DFT results

## Ga₂STe₂ in Cc, #9
HSE06 results
theoretical least direct gap: 2.36 eV

## CdGaSSb in R3m, #160, temperature: 300, bands: hse06, carriers: electrons, doping: 18
strained cells' stresses (r2SCAN) results
longitudinal modulus, as AMSET was given it: 91 GPa

## MnGe(P2O7)2 in P1, temperature: 300
r2SCAN+U results
share of the heat-carrying phonons' scattering that is by four-phonon collisions at 300 K by the Boltzmann equation in r2SCAN+U: 15.8 %
free path beyond which half of the heat is carried at 300 K by the Boltzmann equation in r2SCAN+U: 46.7 nm

## zirconium niobium carbide (ZrNb₅C₄) in C2/m, #12
r2SCAN results
London penetration depth without defects in r2SCAN, with any correction for spin-orbit coupling: 79 nm
coherence length without defects in r2SCAN, with any correction for spin-orbit coupling: 421 nm
product of λ and the phonons' mean square energy in r2SCAN, with any correction for spin-orbit coupling: 591 meV²
logarithmic mean energy of the phonons that couple: 21.9 meV

## intermetallic Pd₄Cu₃ (112) in C2/m, #12
r2SCAN results
surface energy: 1.51 J/m²

## intermetallic ZrTi₂Ga₄ (001) in I4/mmm, #139
r2SCAN results
surface energy: 1.69 J/m²

## titanium silicide (Ti₂Si) in I4/mcm, #140, wavelength: 633, thickness: 10
PBEsol, from the optical spectrum results
plasma energy of the free electrons: 3.12 eV

## intermetallic Sc₆Pd₅ (100) in Immm, #71
r2SCAN results
surface energy: 1.27 J/m²

## Co₃Cr₄O₂₄P₆ in P1̄, #2
r2SCAN+rVV10 results
largest atomic moment: 2.57 μB
magnetisation: 0.00 T
lead of parallel spins over the best other order: -11 meV per magnetic atom

## intermetallic Tm₃Ru in Pnma, #62
r2SCAN results
plasma energy in r2SCAN: 1.92 eV
resistivity at 300 K of a square wire 8 nm wide in r2SCAN: 121.7 μΩ cm
phonon-limited resistivity at 77 K by Ziman's formula: 23.66 μΩ cm
Drude lifetime of the electrons at 300 K in r2SCAN: 12.0 fs
rise of the phonon-limited resistivity with temperature at 300 K in r2SCAN: 0.343 % per K
ratio of the highest to the lowest resistivity by direction in r2SCAN: 1.53

## scandium aluminum boride (Sc₃AlB₄) in Pmmm, #47
r2SCAN results
volume: 12.2 Å³ per atom

## SrBi2Nb2O9 in Cmc21
HSEsol results
remark: without LO-TO splitting
top optical phonon: 922 cm⁻¹

## CuHg2GaS4 in I-4
Boltzmann equation in r2SCAN results
share of the lattice thermal conductivity that is tunnelling between modes at 300 K by the Boltzmann equation in r2SCAN: 11.52 %
ratio of the lattice thermal conductivity in r2SCAN at 300 K in the best direction to that in the worst: 1.03
lattice thermal conductivity in r2SCAN at 300 K in the worst direction: 0.87 W/(m K)
mean width of the phonons, as a share of their frequency, in r2SCAN at 300 K: 3.7 %
mean lattice thermal conductivity at 300 K by the Boltzmann equation in r2SCAN: 0.89 W/(m K)

## tungsten germanide (WGe₂) in I4/mmm, #139, spin-orbit: if heavy
derived from Eliashberg theory (on r2SCAN's linear response, with PBEsol's spin-orbit correction) results
thermodynamic critical field at 0 K: 0 mT

## Cd2ZnS3 in Imm2
HSE06 results
theoretical least direct gap: 2.40 eV

## Gd3GaO6 in Cmc21
derived from displacements and Berry phases for the dielectric response (r2SCAN) results
mean frequency of the polar vibrations: 228 cm⁻¹